Computed values

According to LAK + Landauer transport, the fcc Cu(111) / L12 Al3Li(111) junction (listed from the bottom up, matched at 19:4 surface cells, strained by up to 1.3%, each crystal's close-packed rows turned from the last one's by 23°) (remark: the same calculation in r2SCAN missed its lab check on sharp joins of pure metals; an idealized interface; a layer is distorted or partly rebuilt) has a specific resistance of 0.504 fΩ m², a mean electron reflection probability (incident from the lower Cu) of 39.8 %, a mean electron reflection probability (incident from the upper Al3Li) of 27.2 % and a Landauer conductance per area of 0.6651 ×10¹⁵ S/m².
At the LAK + Landauer transport level, a junction of two fcc Ir(111) electrodes with 12.1 Si atoms per nm² between them (listed from the bottom up, close-packed rows parallel, the two leads twinned) (remark: the same calculation in r2SCAN missed its lab check on sharp joins of pure metals; an idealized interface) shows a specific resistance of 1.05 fΩ m², a mean electron reflection probability of 66.1 % and a Landauer conductance per area of 0.6305 ×10¹⁵ S/m².
According to LAK + Landauer transport, the Σ13 (320)[001] symmetric tilt grain boundary in rock-salt TaC (remark: the same calculation in r2SCAN missed its lab check on pure metals' clean boundaries) has a specific resistance of 1.36 fΩ m², a mean electron reflection probability of 59.3 % and a Landauer conductance per area of 0.4364 ×10¹⁵ S/m².
At the PBEsol + Landauer transport level, the Σ3(11 11 -4)/(1 1 16)[1-10] asymmetric tilt GB in bcc Mo (remark: the same calculation in r2SCAN missed its lab check) shows a specific resistance of 0.883 fΩ m², a mean electron reflection probability (incident from the (11 11 -4) grain) of 51.5 %, a mean electron reflection probability (incident from the (1 1 16) grain) of 53.4 % and a Landauer conductance per area of 0.5941 ×10¹⁵ S/m².
At the LAK + Landauer transport level, the MnP-type NiSi(010)/3.5 F atoms per nm²/MnP-type NiSi(010) junction (listed from the bottom up, close-packed rows parallel) (remark: the same calculation in r2SCAN missed its lab check on sharp joins of pure metals; an idealized interface) shows a specific resistance of 1.59 fΩ m², a mean electron reflection probability of 46.8 % and a Landauer conductance per area of 0.2946 ×10¹⁵ S/m².
At the r2SCAN + Landauer transport level, the CsCl-type NiAl(110) / about 10 Å of melt-quenched W2C / CsCl-type NiAl(110) junction (mean of 3 small samples, listed from the bottom up, close-packed rows parallel) (remark: this method missed its lab check on sharp joins of pure metals; a learned potential made the glass; the film is partly ordered) shows a specific resistance of 2.90 fΩ m².
At the LAK + Landauer transport level, the fcc Cu(111) / Hf-terminated CuAl2-type Hf2Si(110) junction (listed from the bottom up, matched at 13:3 surface cells, strained by up to 0.9%, each crystal's close-packed rows turned from the last one's by 11°) (remark: the same calculation in r2SCAN missed its lab check on sharp joins of pure metals; an idealized interface) shows a specific resistance of 3.89 fΩ m², a mean electron reflection probability (incident from the lower Cu) of 85.4 %, a mean electron reflection probability (incident from the upper Hf2Si) of 40.8 % and a Landauer conductance per area of 0.1624 ×10¹⁵ S/m².
At the LAK + Landauer transport level, the fcc Cu(111) / 3 atomic planes of hcp Ti(0001) / 7 atomic planes of N-terminated rock-salt TiN(111) / fcc Cu(111) junction (listed from the bottom up, matched at 13:9:9:13 surface cells, strained by up to 2.1%, each crystal's close-packed rows turned from the last one's by 14° then 0° then 14°, the two leads aligned) (remark: the same calculation in r2SCAN missed its lab check on sharp joins of pure metals; an idealized interface) shows a specific resistance of 4.33 fΩ m², a mean electron reflection probability of 82.9 % and a Landauer conductance per area of 0.1913 ×10¹⁵ S/m².
According to r2SCAN + Landauer transport, the Σ3 (44-5)/(-2-27) asymmetric tilt boundary about [1-10] in CsCl-type RhAl (remark: this method missed its lab check on pure metals' clean boundaries; may not be converged) has a specific resistance of 4.25 fΩ m², a mean electron reflection probability (incident from the (44-5) grain) of 63.7 %, a mean electron reflection probability (incident from the (-2-27) grain) of 65.8 % and a Landauer conductance per area of 0.1525 ×10¹⁵ S/m².
At the PBEsol + Landauer transport level, the (201)[010] symmetric tilt grain boundary in C11b WSi2 (remark: the same calculation in r2SCAN missed its lab check on pure metals' clean boundaries; a lower structure may exist; sensitive to the cell, as the crystal has few channels) shows a specific resistance of 5.62 fΩ m², a mean electron reflection probability of 45.0 % and a Landauer conductance per area of 0.07995 ×10¹⁵ S/m².
At the PBEsol + SOC + Landauer transport level, the Σ79 (11 1 6)[11-2] symmetric tilt grain boundary in bcc W (remark: the same calculation in r2SCAN missed its lab check) shows a specific resistance of 1.46 fΩ m², a mean electron reflection probability of 53.5 % and a Landauer conductance per area of 0.3663 ×10¹⁵ S/m².
At the LAK + Landauer transport level, the Σ19 (532)[-111] symmetric tilt grain boundary in fcc Al (remark: the same calculation in r2SCAN missed its lab check) shows a specific resistance of 0.363 fΩ m², a mean electron reflection probability of 33.4 % and a Landauer conductance per area of 0.9197 ×10¹⁵ S/m².
According to PBEsol + SOC + Landauer transport, the Σ51 (117)[1-10] symmetric tilt grain boundary in fcc Au (remark: the same calculation in r2SCAN missed its lab check) has a specific resistance of 0.187 fΩ m², a mean electron reflection probability of 14.0 % and a Landauer conductance per area of 0.7525 ×10¹⁵ S/m².
At the PBEsol + Landauer transport level, the symmetric Σ17(410)[001] tilt boundary in face-centered cubic silver (remark: the same calculation in r2SCAN missed its lab check) shows a specific resistance of 0.135 fΩ m², a mean electron reflection probability of 10.5 % and a Landauer conductance per area of 0.7792 ×10¹⁵ S/m².
According to PBEsol + Landauer transport, the asymmetric 61.9° grain boundary (1 -5 5)/(-7 -1 1) (Σ17) in fluorite NiSi2 (remark: the same calculation in r2SCAN missed its lab check on pure metals' clean boundaries; may not be converged) has a specific resistance of 3.10 fΩ m², a mean electron reflection probability (incident from the (1 -5 5) grain) of 64.5 %, a mean electron reflection probability (incident from the (-7 -1 1) grain) of 63.1 % and a Landauer conductance per area of 0.2058 ×10¹⁵ S/m².
At the r2SCAN + Landauer transport level, the C54 TiSi2(001) / Si-terminated fluorite NiSi2(111) junction (listed from the bottom up, matched at 7:12 surface cells, strained by up to 2.5%, each crystal's close-packed rows turned from the last one's by 18°, with a the shortest axis and c the longest) (remark: this method missed its lab check on sharp joins of pure metals; an idealized interface) shows a specific resistance of 2.79 fΩ m², a mean electron reflection probability (incident from the lower TiSi2) of 56.7 %, a mean electron reflection probability (incident from the upper NiSi2) of 65.8 % and a Landauer conductance per area of 0.2194 ×10¹⁵ S/m².